Simulation summary

r2SCAN+rVV10 predicts that In₃GaBr₆ (Cmc2₁, #36) has a mean Bader basin volume V_Bader of In of 32.1 Å3, a mean Bader basin volume V_Bader of Ga of 12.7 Å3 and a mean Bader basin volume V_Bader of Br of 39.1 Å3.
r2SCAN gives CaRh4As2 (P42/mnm) a 4d-projected electron count per Rh site in the occupied bands of 8.3, a DOS-weighted average of E − E_F over occupied Rh 4d states of -2.71 eV, a 4s-projected electron count per As site in the occupied bands of 1.6, a DOS-weighted average of E − E_F over occupied As 4s states of -12.43 eV, a 4p-projected electron count per As site in the occupied bands of 3.6 and a DOS-weighted average of E − E_F over occupied As 4p states of -4.79 eV.
r2SCAN predicts that MgZrRhPd (F-43m, #216) has a 4d-projected electron count per Zr site in the occupied bands of 3.0, a DOS-weighted average of E − E_F over occupied Zr 4d states of -2.88 eV, a 4d-projected electron count per Rh site in the occupied bands of 8.5, a DOS-weighted average of E − E_F over occupied Rh 4d states of -2.74 eV, a 4d-projected electron count per Pd site in the occupied bands of 9.3 and a DOS-weighted average of E − E_F over occupied Pd 4d states of -3.87 eV.
r2SCAN gives Sr3Ag2Al9 (Immm) a NN Ag–Al separation of 2.70 Å, a shortest Al–Al distance of 2.70 Å and a NN Sr–Al separation of 3.25 Å.
r2SCAN predicts that ZnSnSi₂O₆ (C2/c, #15) has an energy separation between the two highest valence bands of 0.47 eV.
r2SCAN+U gives MnSc₂O₄ (Fd-3m, #227) a band gap pressure coefficient of -20.9 meV/GPa, a calculated band gap volume deformation potential of 3.29 eV, a calculated volume deformation potential of the minimum direct band gap of 3.27 eV, a log-log slope of magnetic moment versus volume of 0.06 and a bulk modulus of elasticity of 157 GPa.
r2SCAN gives ZrPd₆Al (P4/mmm, #123) a Zr 4d partial density of states at the Fermi level per eV per Zr atom of 0.23, a Pd 4d partial density of states at the Fermi level per eV per Pd atom of 0.24 and an Al 3p partial density of states at the Fermi level per eV per Al atom of 0.11.
r2SCAN+rVV10 gives PdC₁₀N₂H₈Cl₄ (P-1, #2) a 2p-projected electron count per C site in the occupied bands of 2.6, a C 2p-band center vs. VBM (occupied states) of -5.80 eV, a 3p-projected electron count per Cl site in the occupied bands of 5.3 and a Cl 3p-band center vs. VBM (occupied states) of -3.04 eV.
r2SCAN predicts that urusovite (CuAlO(AsO₄)) has an electron effective mass of 27.00 m_0.
r2SCAN predicts that CaRhGa₆ (P4/mmm, #123) has a spectral width of the indefinite-permittivity range of 0.00 eV and a mean interband ε″ (800–2500 nm) of 37.
r2SCAN gives Nb₂RhIr₉ (P4/mmm, #123) a maximum ρλ over the transport axes of 17.8 ×10⁻¹⁶ Ω m².
r2SCAN+rVV10 gives C₁₆H₁₄CoN₄O₂S₂ (P-1, #2) an average partial charge on cobalt by Bader partitioning of 1.30 e, an average partial charge on carbon by Bader partitioning of 0.31 e, an average partial charge on oxygen by Bader partitioning of -1.19 e, an average partial charge on nitrogen by Bader partitioning of -1.37 e, an average partial charge on hydrogen by Bader partitioning of 0.09 e and an average partial charge on sulfur by Bader partitioning of 0.20 e.